We ran r2SCAN+rVV10 on the 189Os Mössbauer effect in OsOBrCl in Imm2, orthorhombic and found that its quadrupole coupling (Os) is -25.87 mm/s, its field gradient Vzz (Os) is -36.3 ×10²¹ V/m² and its field gradient's asymmetry (Os) is 0.19. When Ni on Zn's site in Ba2ZnGe2O7 in P-421m is calculated with r2SCAN with HSE06 band edges, the transition level above valence band (+2/+1) is 0.11 eV. When a neutral lutetium vacancy in zircon-type lutetium vanadate in I4₁/amd, tetragonal (Lu-rich) is calculated with DFT (r2SCAN), the unrelaxed formation energy is 17.11 eV. When N on Se's site in stannite Cu2ZnGeSe4 in I-42m is calculated with hybrid DFT (HSE06) (remark: further charges may be stable), the transition level above valence band (0/-1) is 0.19 eV and the transition level below conduction band (0/-1) is 0.73 eV. We ran DFT (r2SCAN) on PtRh₉W₂ in P4/mmm, tetragonal and found that its field gradient Vzz (Pt) is 3.46 ×10²¹ V/m² and its field gradient's asymmetry (Pt) is 0.00. When PbAg₂LiF₈ in P1, triclinic is calculated with DFT (r2SCAN), the hole mass (at 16° from c) is 5.6 m_e, the hole mass (at 23° from the normal to the ac plane) is 31 m_e and the hole mass (at 23° from a) is 34 m_e. When a complex of hafnium substituting for aluminum and an oxygen vacancy in θ-aluminum(III) oxide in C2/m, monoclinic is calculated with DFT (r2SCAN) (remark: at or just beyond a band edge in HSE06), the transition level above valence band (-1/-3) is 5.89 eV. When GeSi₂S₆ in C2/c, monoclinic is calculated with r2SCAN with spin–orbit coupling, the undoped carriers of each sign (900 K) is 4.4e+14 per cm³.